First-principles data

| formula | symmetry | theory | plasma frequency ω$_p$ [eV] | Fermi velocity v$_F$ (rms) [×10⁵ m/s] | electrical resistivity times electron MFP [×10⁻¹⁶ Ω m²] | smallest principal plasma frequency [eV] | largest intraband plasma frequency [eV] | electrical resistivity times electron mean free path (ρ·λ) for transport along the best axis [×10⁻¹⁶ Ω m²] |
|---|---|---|---|---|---|---|---|---|
| Ba5Au2In | I4/mcm | DFT (r2SCAN) | 1.65 | 2.17 | 42.7 | 1.37 | 1.78 | 38.1 |